DFT results

At the PBEsol level, a cotunnite PbCl$_2$(001) slab (Pnma, #62) (14.9-Å-thick slab) shows a specific surface energy of 0.32 J/m2. At the PET-OMat-S (machine-learned potential) level, Ti$_3$SnO (Cmcm, #63) shows a cell volume per atom of 15.1 Å³ per atom.